Calculated properties

compound; symmetry; case; functional; remark; result
HgAs2O6; P-31m, trigonal; -; r²SCAN; -; static dielectric constant ε_0 12.7
Sc2Ni2O7; Fd-3m, cubic; -; r2SCAN+U; -; "centroid of the Ni-projected phonon DOS 368 cm-1; centroid of the Sc-projected phonon DOS 240 cm-1; centroid of the O-projected phonon DOS 493 cm-1"
VCrMn2Se6; R3, rhombohedral; T/K = 300; r²SCAN; "metallic, and in good metals electrons carry most of the heat; the lattice part leaves out scattering by electrons, so may be too high"; "a-axis lattice thermal conductivity of a single 100 nm grain 2.9 W/(m K); lattice thermal conductivity along the b axis within a single 100 nm grain 2.9 W/(m K); intragrain lattice thermal conductivity along c for a grain size of 100 nm 3.8 W/(m K)"
Ba2AlRuO6; Fm-3m; -; r²SCAN; -; "vibrational free energy F_vib at T = 50 K 60 meV atom⁻¹; vibrational free energy F_vib at T = 100 K 59 meV atom⁻¹; vibrational free energy F_vib at T = 200 K 50 meV atom⁻¹; vibrational free energy F_vib at T = 298 K 34 meV atom⁻¹; vibrational free energy F_vib at T = 600 K -55 meV atom⁻¹; vibrational free energy F_vib at T = 1000 K -229 meV atom⁻¹"
MgH4C4O6; I222, orthorhombic; -; r²SCAN; -; "maximum thickness-shear-mode (TSM) coupling coefficient k² 0.7 %; highest transverse thin-film piezoelectric coefficient e_31,f 0.12 C/m2; energy-harvesting figure of merit FOM_max 0.37 GPa"
KSbB2O6; Cc, monoclinic; -; r²SCAN; -; "nearest-neighbour B–O distance 1.35 Å; nearest-neighbour Sb–O distance 1.95 Å; nearest-neighbour K–O distance 2.69 Å"
HfCr3GaSe8; R3m, rhombohedral; -; HSE; -; "high-frequency relative permittivity 8.78; refractive index 2.96; optical anisotropy Δn 0.087; normal-incidence reflectivity from ε_∞ 0.245; α_el 50.6 Å³ per formula unit"
Zr5Sb3As; P63/mcm, hexagonal; -; PBEsol with spin–orbit coupling; -; highest phonon energy ħω_max 34 meV